DFT results

Compound, Space group, Theory, Median optical transition energy [eV]
trigonal CaSn2Te3, P-3m1, r2SCAN, 2.720
rhombohedral Sc3GaO6, R3, r2SCAN, 8.537
cubic Li9NS3, Pm-3m, r2SCAN, 7.383
tetragonal Ga2Al2NAs3, P-4m2, GAM, 4.465